Simulation summary

## NiS, sheet
r2SCAN results
density of states within about 0.4 eV of the Fermi level: 0.998 states/eV per atom

## ordered Sn0.5Ge0.5O2(100) surface [I-4m2], t_film = 5.9 Å
RPBE results
electron affinity: 4.80 eV

## ScSn3(0001) surface [P6_3/mmc], t_film = 11.3 Å
LDA results
work function: 4.23 eV

## Ca3BN3(110) surface [P4/mmm], t_film = 12.6 Å
PBE results
electron affinity: 2.03 eV

## cubic GeTe
r2SCAN results
density of states within about 0.4 eV of the Fermi level: 0.130 states/eV per atom

## FeB-type MnB [Pnma], (001) surface, 6.1 Å film
rev-vdW-DF2 results
theoretical band gap: 0.00 eV
experiment: bulk MnB (Pnma): band gap 0 eV (a metal, no gap)

## ordered AlP0.5As0.5 [P-4m2], substitutional S on the As site, on 1 of 8 sublattice sites
PBEsol results
lattice constant a: 3.912 Å
lattice constant c: 5.590 Å
mean distance from the doped site to its 4 nearest neighbours: 2.436 Å
change in volume per atom: -1.260 %

## delta-Ni2Al3(10-10) surface [P-3m1], t_film = 10.5 Å
PBEsol results
remark: doubtful: it includes the strain energy of another functional's geometry
surface energy: 2.43 J/m2

## InGa2P2Sb(11-20) surface [P3m1], t_film = 8.1 Å
PBEsol results
mean distance to the nearest neighbour: 2.442 Å
distance between the film's outermost nuclei: 7.682 Å
shortest distance between two atoms: 2.328 Å

## Ga3AlIn2N6 [P31m]
RPBE results
remark: doubtful: it includes the strain energy of another functional's geometry
energy of formation: -0.19 eV/atom

## MgCd2SeTe2 [P3m1], neutral Te vacancy (next to 4 Cd), relative to the pure elements, supercell of 24 atoms
PBE results
defect formation energy: 2.35 eV

## AgPS3 [C2/m], neutral S antisite on the Ag site, simulation box of 30 atoms
PBEsol results
theoretical widest gap near the Fermi level: 0.699 eV
theoretical gap between filled and empty levels: 0.051 eV

## ordered K0.5Li0.5BiO3 [R32]
vdW-DF results
volume: 15.0 Å³/atom

## Li3Ag3Sn2 [Pmm2], neutral Sn self-interstitial, biaxially strained by -1% in the (001) plane (ordered-cell indices), supercell of 32 atoms
PBEsol results
largest shift of a host atom: 2.667 Å

## PtNiSn2(010) surface [Pnnm], t_film = 14.2 Å
PBE results
surface energy: 0.95 J/m2

## fcc Pt(110) surface, t_film = 8.4 Å
MEAM (force field) results
surface energy: 2.20 J/m2
experiment: Pt (Fm-3m): mean surface energy 2.28 J/m² (at the melting point)

## wurtzite AlN [P63mc], (10-10) surface, 16.2 Å film
PBEsol results
surface energy: 2.33 J/m2

## Mo3GeSi5 [Fmm2]
r2SCAN results
lattice constant a: 4.558 Å
lattice constant b: 13.67 Å
lattice constant c: 7.877 Å

## wurtzite MgTe, neutral Te vacancy, 36-atom supercell, Te-rich conditions
PBEsol results
defect formation energy: 3.42 eV

## Hg2AsI [R3m], (11-20) surface, 4.5 Å film
PBEsol results
electron affinity: 3.66 eV

## chalcopyrite AgGaSe2 [I-42d], (110) surface, 6.3 Å film
PBE0@PBE results
electron affinity: 3.88 eV

## BaHfN2 [R3m], (11-20) surface, 3.6 Å film
PET-OMat-S (machine-learned potential) results
surface energy: 0.51 J/m2

## CoPd(10-10) surface [R-3m], t_film = 3.8 Å
PBEsol results
density of states within about 0.2 eV of the Fermi level: 1.392 states/eV per atom
spin polarisation near the Fermi level: -77.60 %
largest spin moment on one atom: 2.023 μB

## Na2LiN3C3O3 [Cm]
PBE results
remark: doubtful
mean distance from Li to its 6 nearest neighbours: 2.391 Å